Computed values

compound	symmetry	theory	formation enthalpy [eV atom⁻¹]
LaRhCuAl5	Imm2	r2SCAN	-0.64
intermetallic ScZrCuZn	F-43m	r2SCAN	-0.24
RbCaCuH4 (rubidium calcium copper hydride)	P2_1/m	r2SCAN	-0.42
intermetallic Ba2PdCuBi2	P-6m2	r²SCAN+rVV10	-0.77
C10H20O2	P2_1	r²SCAN+rVV10	-0.28
intermetallic Ca2Pd5InAl2	P4/mbm	r2SCAN	-0.76
EuMgNi2Ge2 (europium magnesium nickel germanide)	P-3m1	r2SCAN	-0.54
intermetallic Cu2Ag2AuZn2	C2/m	r2SCAN	-0.05